Computed values

A top Zn atom (originally bonded to 4 F and 1 O) carrying 2 NMe2 (the surface has 2 F fewer) on fluorinated wurtzite ZnO(10-10), with 11.9 F per nm² (1.34 nm² cell) was studied in r2SCAN+rVV10 (remark: the surface is metastable, as it has a lower form), where its Zn Bader charge equals 1.24 e, its total ligand charge from Bader analysis equals -0.92 e, its Δz(Zn), outward positive equals 0.35 Å, its shortest bond distance from the Zn atom to the surface equals 2.07 Å and its number of bonds anchoring the zinc atom to the surface that remain equals 2.